First-principles data

With r2SCAN, we obtain for HfZr5N6 (hafnium zirconium nitride) (No. 187) a lattice parameter along the a axis of 3.177 Å and a c of 16.44 Å.